Computed values

Task: estimate the r²SCAN result for tetragonal Ba₅Er₈Zn₄O₂₁ in I4/m, tetragonal (remark: 4f levels left out).
Answer: computed band gap 3.90 eV

Q: What does r2SCAN+U give for orthorhombic BaDy₂MnO₅ in Pnma, orthorhombic?
A: The Neel point ignoring 4f magnetism is 2.3 K, the TMF (4f moments excluded) is 4.9 K, the Curie–Weiss temperature excluding 4f moments is -14 K and the magnon bandwidth is 0.79 meV.

Q: What does r²SCAN give for trigonal Li₂ZrAs₂ in P3̄m1, trigonal?
A: The electron occupation of the 4d subshell per zirconium atom is 2.8, the electron occupation of the 4s subshell per arsenic atom is 1.6, the normalized first moment of the occupied As 4s projected density of states about EF is -10.81 eV, the electron occupation of the 4p subshell per arsenic atom is 4.3 and the normalized first moment of the occupied As 4p projected density of states about EF is -2.71 eV.

Q: What does r2SCAN+rVV10 give for chalcopyrite copper gallium telluride in I4̄2d, tetragonal?
A: The in-plane (ab) electron effective mass is 0.096 mₑ and the c-axis electron effective mass is 0.098 mₑ.